The etch step *NH + HF(g) → F (on 1 Ga) + *NH-H (HF splitting its H-F bond) on GaN(10-10) with all outermost Ga and N atoms singly capped by F and H respectively (0.99 nm² surface cell) was studied in r2SCAN+rVV10, where its change in the cell's outward dipole (with the products adsorbed, from the surface before the step) equals -0.14 e Å.

A tin-on-gallium substitution (SnGa) in alpha-Ga$_2$O$_3$ (defects of charge +1 at 1 × 10²⁰ cm⁻³, no scattering by free electrons or holes) was studied in PBEsol (partly with r2SCAN force constants) + T-matrix and Boltzmann transport (remark: the same calculation in r2SCAN missed its lab check on dopants that give free carriers; the defect's scattering is probably a little low), where its lattice thermal conductivity at 300 K (perpendicular to c) equals 14.5 W/(m K) and its lattice thermal conductivity at 300 K (along c) equals 15.0 W/(m K).

The reaction GeH3C4H9(g) → GeH2C4H9* + H* (dissociative adsorption) at two neighbouring rebonded atoms at a step's foot (bare Si and bare Si) on stepped Si(001)-(2×1) with rebonded SB steps, H-terminated except at the reaction site (4.73 nm² surface cell) was studied in HSE06-D3(BJ)//r2SCAN+rVV10 (remark: not checked against measurements), where its adsorption energy before reaction (negative if bound) equals -0.78 eV and its reaction energy (from the separated reactants to the product) equals -3.01 eV.

Within DFT-r2SCAN, a vacancy–hydrogen defect pair (V$_{\mathrm{O}}$–H$_{\mathrm{i}}$) in alpha-Al$_2$O$_3$ (charge +1, C2 symmetry, local vibrational mode: the highest of 3) (remark: the H fills the vacancy) is found to have a share of the mode's kinetic energy (on the defect's H) of 0.95 and an angle of the motion from the c axis (for the defect's H) of 49 degrees.